Task: estimate the a mean-field microkinetic model on r²SCAN+rVV10//rev-vdW-DF2 (worse than guessing on published processes) result for CpRu(CO)2Et + O3 thermal ALD of Ru on an Ru(10-15) substrate (doses: 10 Pa for 2 s then 100 Pa for 10 s, with 5 s purges) (remark: this model missed its lab check; every site acts as a step edge in the model; the precursor already loosens a ligand as it lands; the model has no sink for the precursor's carbon, so any that stays limits growth; saturation is unsure, as dense layers rebuild the surface; no growth of Ru, with solid RuO2 favoured; that may be false, as this functional puts deposition too far uphill).
Answer: net growth per cycle of ruthenium at a deposition temperature of 100 °C 0.00 atoms/nm²